Computed values

hafnium tantalum molybdenum carbide (HfTa₂MoC₄) [No. 25]
functional: r²SCAN
formation energy from the elements: -0.65 eV per atom

strontium hafnium zirconium oxide (Sr₃Hf₂ZrO₉) [No. 123]
functional: MACE-MPA-0 (machine-learned potential)
formation energy from the elements: -3.46 eV per atom

Hg₇SeSTe₅ [No. 8], (001) plane strained biaxially by +0.75%
functional: DFT-LDA
d_max from Te to its first coordination shell: 2.813 Å
lattice strain Δd/d0 of the (001) planes: -0.703 %

cubic BaZrO3 [Pm-3m]
functional: DFT-LDA
ε(0): 59.5
measured: static permittivity = 43 (ceramic, at 1 MHz)

Cd6S3Se2Te [Cm]
functional: HSE06@PBE
calculated direct gap Eg,dir: 1.220 eV

titanium tungsten nitride (TiWN₂) [No. 156]
functional: r²SCAN
average DOS within approximately ±0.4 eV of the Fermi level: 0.331 states/eV per atom
total energy minus that of the P6̄m2 configuration in which 8% of pairs are unlike: -103.2 meV/atom

Fe-Pt-Pd compound Fe₇Pt₈Pd [No. 65]
functional: GGA-PBEsol
ρ: 15.71 g/cc
average distance from each atom to its closest neighbor: 2.637 Å
cell parameter a: 10.78 Å
lattice constant b: 14.98 Å
lattice constant c: 2.694 Å
mean distance between the palladium site and the 12 closest atoms: 2.726 Å

indium gallium aluminum antimonide (In₃GaAl₂Sb₆) [No. 8], (100) plane strained biaxially by -0.8%
functional: PET-OMAD-S+D3(BJ) (machine-learned potential)
cell volume per atom: 30.2 A^3/atom